Simulation summary

* Fm-3m LiCl(100) on P-4m2 CdZnTe2(100) [zincblende (110)]: r²SCAN+rVV10 work of separation per unit area 0.182 J m-2, minimum atom–atom distance between film and substrate 3.22 angstrom, interface dipole potential step ΔV 0.0518 eV